Calculated properties

- Cd1 O4 Sn1 Zn1 (Imma): PET-OMat-S (machine-learned potential) shear modulus (Hill average) 51.49 GPa, Young's modulus (Hill average) 135.2 GPa, Poisson's ratio (Hill average) 0.312, longitudinal speed of sound in a polycrystal 5.436 km/s, transverse speed of sound in a polycrystal 2.839 km/s, elastic Debye temperature 398.2 K
- Nb1 Si1 (Cmcm): PET-OMAD-S (machine-learned potential) shear modulus (Hill average) 82.13 GPa, Young's modulus (Hill average) 212.2 GPa, Poisson's ratio (Hill average) 0.292, longitudinal speed of sound in a polycrystal 6.488 km/s, transverse speed of sound in a polycrystal 3.519 km/s, elastic Debye temperature 472.5 K
- ordered In$_{0.5}$Ga$_{0.5}$Se (Pmn2$_{1}$): N12 (remark: doubtful: it relaxed to a cell whose proportions differ from the given one's by over 8%) shear modulus (Hill average) 17.99 GPa, Young's modulus (Hill average) 42.42 GPa, Poisson's ratio (Hill average) 0.179, longitudinal speed of sound in a polycrystal 2.867 km/s, transverse speed of sound in a polycrystal 1.792 km/s, elastic Debye temperature 200.0 K
- ScAuTe2 (R3m): MACE-MPA-0 (machine-learned potential) shear modulus (Hill average) 14.84 GPa, Young's modulus (Hill average) 40.56 GPa, elastic constant C11 64.89 GPa, elastic constant C12 33.25 GPa, elastic constant C13 43.71 GPa, elastic constant C33 100.2 GPa